{"formula": "CoSi2", "sg": "Fm-3m", "case": "fluorite-type structure, in compression along [111], other stresses relaxed", "xc": "RPBE", "remark": "past the first instability in r2SCAN", "compressive Cauchy stress at a compressive strain of 8% [GPa]": 22.7, "compressive Cauchy stress at a compressive strain of 10% [GPa]": 29.4, "compressive Cauchy stress at a compressive strain of 12% [GPa]": 37.0, "compressive Cauchy stress at a compressive strain of 14% [GPa]": 45.5, "compressive Cauchy stress at a compressive strain of 16% [GPa]": 51.2, "compressive Cauchy stress at a compressive strain of 18% [GPa]": 53.5}
{"formula": "*Hf(NH)Br2 → *Hf(NH)Br + *Br on the Hf/N-terminated HfN(100) facet", "xc": "rev-vdW-DF2", "remark": "the program warned about an electronic state", "breaking Hf-Br bond distance at the TS [Å]": 3.49, "modulus of the imaginary harmonic frequency of the transition structure on a rigid slab [cm-1]": 46, "Q_ads^TS (Bader, net) [e]": -1.08, "zero-point energy correction to the forward activation energy [eV]": 0.00}
{"formula": "CH2CHOH/Cu(111)", "xc": "rev-vdW-DF2", "remark": "this method missed its lab check on binding energies", "harmonic-oscillator adsorption free energy at 10 Pa, 200 °C [eV]": 0.70, "harmonic-oscillator adsorption free energy at 10 Pa, 300 °C [eV]": 0.93, "harmonic-oscillator adsorption free energy at 10 Pa, 400 °C [eV]": 1.16}
{"formula": "OH-covered a-HfO2 with 6.7 OH nm⁻²", "case": "reaction O-H* + O-Hf(C5H5)(NMe2)2* → (O)2Hf(C5H5)(NMe2)* + HNMe2 (later ligand exchange; following O-H* + HfCp(NMe2)3 → O-Hf(C5H5)(NMe2)2* + HNMe2; the grafted Hf is bonded to one O and one OH of the surface), 1.19 nm² cell", "xc": "rev-vdW-DF2//r2SCAN+rVV10", "remark": "not checked against measurements; includes a rearrangement after desorption; one patch of a glass that a learned potential made", "product desorption energy [eV]": -0.29}
{"formula": "Hf_Mo defect in a free-standing 2H-MoSe2 monolayer", "xc": "r2SCAN+rVV10", "remark": "such values missed their lab check", "transition level ε(1+/0) measured from the VBM [eV]": -0.14, "transition level ε(1+/0) measured down from the CBM [eV]": 1.71, "position of the +1/0 defect transition level relative to E_vac [eV]": -5.72, "transition level ε(0/1−) measured from the VBM [eV]": 0.61, "transition level ε(0/1−) measured down from the CBM [eV]": 0.96, "position of the 0/-1 defect transition level relative to E_vac [eV]": -4.97}
{"formula": "LuNiGa", "sg": "Pnma", "case": "r2SCAN structure, axes b < a < c", "xc": "PBEsol + Boltzmann transport with a constant mean free path", "remark": "not checked against measurements", "transverse orbital magnetoresistance Δρ/ρ at Bλ = 100 T nm (averaged over three axes) [%]": 2.2, "transverse orbital magnetoresistance Δρ/ρ at Bλ = 1000 T nm (averaged over three axes) [%]": 48, "orbital magnetoresistance with field parallel to current (average of three axes, B times mean free path = 100 T nm) [%]": 1.2, "orbital magnetoresistance with field parallel to current (average of three axes, B times mean free path = 1000 T nm) [%]": 22}
{"formula": "β-Si3N4(0001) (6.0 NH2/nm², 6.0 NH/nm²)", "case": "C atom (in C13H17HfO; bonded to H, 2 C and Hf; one of 8 alike) of the adsorbed product of the step N-H* + Hf(MeCp)2Me(OMe) → N-Hf(MeCp)2(OMe)* + CH4, coverage 0.67 per nm²", "xc": "r2SCAN on r2SCAN+rVV10 geometries", "remark": "the product may have lower forms", "Bader atomic charge q(C) in the electronic ground state [e]": -0.17, "Bader charge on core-ionised C, counting the hole's positive charge [e]": -1.28, "adsorbate's uptake of Bader electrons in response to core ionisation (overstates the charge transfer)": 0.16, "peak-to-peak variation of the initial-state carbon 1s shift among like atoms [eV]": 0.35}
{"formula": "RhAl", "sg": "Pm-3m", "case": "unsupported Ø 0.8 nm nanowire with [110] axial orientation, made, 16 atoms per repeat, as Al8Rh8, 300 K, current along the wire", "xc": "PBEsol on rescaled r2SCAN geometries", "remark": "not checked against measurements; very sensitive to the Fermi level", "ballistic conductance for a Fermi level shift of -0.2 eV [G₀]": 5.62, "ballistic conductance for a Fermi level shift of -0.1 eV [G₀]": 3.60, "ballistic conductance for a Fermi level shift of +0.1 eV [G₀]": 5.29, "ballistic conductance for a Fermi level shift of +0.2 eV [G₀]": 6.83}
{"formula": "gaseous Sb(CF3)Cl2", "case": "name: dichloro(trifluoromethyl)antimony", "xc": "ωB97M-V//ωB97X-D3(BJ)", "r_rms of the orbital vacated on vertical ionisation [Å]": 2.1}
{"formula": "CHCHO* dissociation to C2H2* + O* at the (110) surface of tungsten", "xc": "rev-vdW-DF2", "remark": "this method missed its lab check", "reaction barrier measured from the adsorbed reactant [eV]": 0.20}
{"formula": "CHNH2* dissociation to CHNH* + H* at the (321) surface of molybdenum", "xc": "harmonic transition-state theory on RPBE//rev-vdW-DF2", "log₁₀ of the forward rate constant k_f (s⁻¹) at 200 °C": 3.9, "log₁₀ of the forward rate constant k_f (s⁻¹) at 300 °C": 5.5, "log₁₀ of the forward rate constant k_f (s⁻¹) at 400 °C": 6.6, "log₁₀(k_−1/s⁻¹), reverse step, per site with θ = 1 for each reacting adsorbate, T = 300 °C": -3.5}
{"formula": "amorphous InGaZnO4 of low density (5.53 g/cm³)", "case": "O atom (bonded to 1 In, 2 Ga and 1 Zn at 1.90 to 2.19 Å), defect-free, quenched sample 2", "xc": "r2SCAN with semicore states", "remark": "such values missed their lab check; a learned potential made the glass", "NQCC C_Q for ¹⁷O [MHz]": 3.28}
{"formula": "NbSi2", "sg": "P6422", "case": "(10-10)-oriented surface, outer planes as cut: Si2/Nb/Si2/Si at depths of 0.0/0.7/1.3/2.0 Å", "measured": "NbSi2 (P6222): work function = 4.19 eV (298 K)", "xc": "rev-vdW-DF2", "remark": "not checked against measurements", "vacuum work function [eV]": 4.80}
{"formula": "wurtzite ZnO with Mg on 66.7% of the cation sites", "case": "(0001) film at -3% biaxial strain, one quasi-random Mg32Zn16O48 cell", "xc": "r2SCAN+rVV10", "remark": "not checked against measurements", "k_t^2 [%]": 8.5}
{"formula": "α-cristobalite SiO2(101) surface with 4.9 single silanols/nm²", "case": "etch step (*O)2(*S)SiF + HCl(g) → (*O)2SiClF + *SH (HCl breaking the Si-S back bond; S in place of one of the site's O neighbours), 1.63 nm² cell", "xc": "r2SCAN+rVV10", "E_HOMO − E_vac of the slab before reaction [eV]": -7.26, "E_LUMO − E_vac of the slab before reaction [eV]": -1.59, "outward dipole moment of the cell at the TS relative to the unreacted surface [e Å]": -0.38}
{"formula": "In_Se defect in a free-standing 2H-WSe2 monolayer", "xc": "DFT-HSE06", "remark": "such sites, shapes and spins missed their lab check", "net magnetic moment from spin at q = -1 [Bohr magnetons]": 2, "nearest-neighbor In–W distance in charge state -1 [Å]": 3.23, "net atomic charge of In from Bader analysis, charge state -1 [e]": 0.37}
{"formula": "gas-phase reaction SnF2Cl2 → SnFCl2 + F", "xc": "a collision-limit estimate on ωB97M(2)//PBE0-D3(BJ)", "remark": "not checked against measurements", "log10(k∞,max/s⁻¹) at 200 °C": -32.5, "log10(k∞,max/s⁻¹) at 300 °C": -23.8, "log10(k∞,max/s⁻¹) at 400 °C": -17.7}
{"formula": "N on O's site in amorphous In-Ga oxide (In:Ga = 3:1)", "case": "Fermi level at the conduction band minimum, against ½N2 and ½O2", "xc": "DD-PBE0", "remark": "a learned potential made the glass; not checked against measurements, and a related check on crystals missed", "standard deviation of the formation energy over sites, charge state +1 [eV]": 0.38, "standard deviation of the formation energy over sites, charge state -1 [eV]": 0.33}
{"formula": "the gas-phase ion-pair formation e⁻ + AlBr3(CO) → AlBr2(CO)⁺ + Br⁻ + e⁻", "xc": "CCSD(T)//ωB97X-D3(BJ)", "remark": "not checked against measurements", "minimum energy thermochemically required for the reaction at 0 K [eV]": 7.91}
{"formula": "polar Pca2₁ phase of Hf0.5Zr0.5O2 with 6.25 cat.% Yb and compensating vacancies on 1.56% of O sites", "case": "stress-free, one quasi-random Hf15Zr15Yb2O63 cell, uniform polarization reversal with oxygen crossing the cation planes, through Pbcm", "xc": "DFT-r2SCAN", "remark": "the same calculation in r2SCAN+rVV10 missed its lab check; real films switch at far lower fields", "intrinsic E_c from the steepest slope of the path (forward) [MV/cm]": 18.2, "ideal coercive field from the steepest point of the switching energy profile, backward [MV/cm]": 17.0}
{"formula": "YAG (Y3Al5O12)", "sg": "Ia-3d", "case": "P on Y's site, in the growth that favours it most, with chemical potentials relative to the elements of 0 eV for P and -4.25 eV for Y", "xc": "r2SCAN with HSE06 band edges", "remark": "not checked against measurements", "defect formation energy at the valence band maximum (q = +2) [eV]": -1.18, "defect formation energy at the valence band maximum (q = +1) [eV]": 2.06, "defect formation energy at the valence band maximum (q = 0) [eV]": 4.37, "defect formation energy at mid-gap [eV]": 4.37}
{"formula": "the reactant complex of the gas-phase ligand exchange Ru(dmpd)2 + AlH3 → RuH(dmpd) + AlH2(dmpd)", "case": "singlet; dmpd: 2,4-dimethylpentadienyl", "xc": "ωB97X-D3(BJ)", "r_Al–C (bond formed during the reaction) [Å]": 2.59, "MBO of the Al–C bond that forms in the reaction": 0.25}
{"formula": "zinc-blende GaP", "sg": "F-43m", "case": "vacancy of P next to interstitial H, in its lowest form at each charge", "xc": "DFT-HSE06", "remark": "not checked against measurements", "V_rel (q = 0) [Å3]": -12.2, "(dE_f/dε_∥)_min over orientations, (001) biaxial strain, tension positive, q = 0 [meV/%]": -7, "largest (most positive or least negative) strain derivative of the formation energy among defect orientations, (001) biaxial tension, q = 0 [meV/%]": 243, "dE_f/dε for uniaxial stress ∥ [110] (ε > 0 in tension, q = 0, min. over orientations) [meV/%]": -4, "dE_f/dε for uniaxial stress ∥ [110] (ε > 0 in tension, q = 0, max. over orientations) [meV/%]": 135}
{"formula": "rutile TiO2 supercell (8 formula units) containing 1 oxygen vacancy and 1 Mg substituting for Ti", "case": "lowest arrangement found, (110) film clamped to the lattice of MoO2, space group P1, the ideal rutile cell's axes a ≤ b", "xc": "r2SCAN+rVV10", "remark": "not checked against measurements; for one orientation of the dopants; undoped rutile TiO2 comes out much too soft; includes local shifts around the defects", "average Ti polar off-centering along a [Å]": 0.021, "polar displacement parallel to b averaged over titanium sites [Å]": 0.023, "average polar shift of Ti in the c direction [Å]": 0.069}
{"formula": "reaction acac* → CH3C(O)CHC(CH2)O* + H* on Si-terminated NiSi2(111)", "case": "acac: acetylacetonate", "xc": "r2SCAN+rVV10//rev-vdW-DF2", "remark": "not checked against measurements", "Δ_rE for separately adsorbed species [eV]": -0.05}
{"formula": "Zn and Si co-doped wurtzite AlN (8.33% and 8.33% of cation sites, respectively)", "case": "(0001) film at +3% biaxial strain, one quasi-random Al40Zn4Si4N48 cell", "xc": "DFT-PBEsol", "remark": "not checked against measurements", "longitudinal bulk acoustic wave velocity along the c axis, open circuit [km s⁻¹]": 9.64}
{"formula": "amorphous ternary oxide containing gallium and zinc in a mole ratio of 1 to 5", "case": "Zn atom (neighbours O at 1.96 and 1.96 Å; H at 1.62 and 1.72 Å; nearest metal Zn at 2.75 Å; 1.62 Å from the defect) at an O vacancy holding two H (charge 0; as two H on metals; the missing O was bonded to 4 Zn; nearest metals Zn at 1.7 Å, Zn at 1.8 Å, Zn at 2.8 Å, Zn at 2.9 Å and Zn at 3.7 Å)", "xc": "DFT-r2SCAN", "remark": "not checked against measurements; a learned potential made the glass; with the core hole its sign may differ", "initial-state zinc 1s core-electron binding energy minus its mean value in the film without defects [eV]": 1.17, "initial-state Zn 1s core-level binding energy shift relative to the same atom in the defect-free structure [eV]": 0.06}
{"formula": "gas-phase reaction Al(CH3CH(CH3)O)(CH3)2 + Si(OH)3(Si(OH)3) → Al(Si(OH)3)(CH3)2 + Si(OH)3(OCH(CH3)2)", "case": "second reactant: a molecular model of an oxygen vacancy, which is an Si-Si bond; surface modeled: silica", "xc": "ωB97X-D3(BJ)", "length of the reacting Al–O bond in the first reactant [Å]": 1.70, "BO_Mayer(Al–O) of the reacting bond in reactant 1": 1.14, "Hirshfeld partial charge on the Al atom of the first reactant [e]": 0.61, "bond length r(Si–Si) for the reacting bond of reactant 2 [Å]": 2.32, "Mayer bond order of the reacting Si–Si bond in the second reactant": 0.88, "Hirshfeld stockholder charge on the Si atom where the second reactant reacts [e]": 0.42}
{"formula": "amorphous indium gallium zinc oxide with an atomic ratio of In:Ga:Zn = 2:2:1", "case": "O atom (bonded to 2 Ga and 1 Zn at 1.84 to 2.02 Å), defect-free, quenched sample 3", "xc": "LAK on r2SCAN geometries", "remark": "such values missed their lab check; a learned potential made the glass", "NQCC C_Q for ¹⁷O [MHz]": 4.95}
{"formula": "gas-phase reaction Ti(iPr)4 → TiH(iPr)3 + propene", "xc": "transition-state theory on ωB97M(2)//PBE0-D3(BJ)", "remark": "not checked against measurements; the saddle lies below the separated products", "log10 of the high-pressure-limit rate constant in s⁻¹ at 200 °C": -0.2, "log10 of the high-pressure-limit rate constant in s⁻¹ at 300 °C": 2.1, "log10 of the high-pressure-limit rate constant in s⁻¹ at 400 °C": 3.8}
{"formula": "cerium-doped tetragonal-phase ZrO2 (P42/nmc), doping level 6.25% of cation sites", "case": "clamped to the polar phase's (111) plane at -1% biaxial strain, in its own lowest orientation, one quasi-random Zr30Ce2O64 cell", "xc": "HSE06 on r2SCAN+rVV10 geometries", "remark": "not checked against measurements", "theoretical bandgap energy (counting any defect levels) [eV]": 4.31}
{"formula": "diamond cubic Si", "sg": "Fd-3m", "case": "substitutional platinum atom adjacent to a carbon interstitial defect, charge -1, spin 1/2, about Cs symmetry, nucleus: C with 3 Si at 1.81 to 1.87 Å, part of the defect and with the most spin", "xc": "r2SCAN on HSE06 geometries", "∫(ρ↑ − ρ↓) dV over the atom's Voronoi cell [electrons]": 0.581}